DFT results

ZrAg2In [Fm-3m], (110) surface, 7.1 Å film by LDA (remark: doubtful: it includes the strain energy of another functional's geometry) => surface energy 1.49 J/m2
As2 S1 Sc3 [C2/c] by PET-OMat-S (machine-learned potential) => volume 19.7 Å³/atom